We ran transition-state theory on RPBE//r2SCAN+rVV10 on the etch step (*NH)(*O)2SiF + HF(g) + NH3(g) → (*NH)(*O)SiF2 + *OH + NH3(g) (HF breaking the Si-O back bond, with NH3 as the proton's relay; NH in place of one of the site's O neighbours) on α-cristobalite SiO₂(101) surface with 4.9 single silanols/nm² (supercell cross-section 1.63 nm²) (remark: r2SCAN+rVV10 missed its lab check on barriers; a barrierless path may exist; a proton is already shared or passed in the adsorbed state; the products lie above the transition state; the saddle may be that of another motion) and found that its log10 of the rate constant in s⁻¹ for reaction from the adsorbed state at 25 °C is -6.8, its log10 of the rate constant in s⁻¹ for reaction from the adsorbed state at 250 °C is 1.9 and its log10 of the rate constant in s⁻¹ for reaction from the adsorbed state at 600 °C is 6.7.